First-principles data

Task: estimate the r2SCAN with independent particles and r2SCAN's gap, at 589 nm result for beta-MgMoO4 (C2/m) (gap: own, wavelength: 589, thickness: 500).
Answer: refractive index at 589 nm, if that lies below the direct gap 2.10 and birefringence at 589 nm, if that lies below the direct gap 0.047